First-principles data

| Crystal | Space group | Method | Mass per unit volume [g cm⁻³] | E_compound − E_competing phases [meV atom⁻¹] | Cohesive energy [eV per atom] |
|---|---|---|---|---|---|
| PbSc2Te4 | Pnma | r²SCAN+rVV10 | 6.28 | 22 | 4.20 |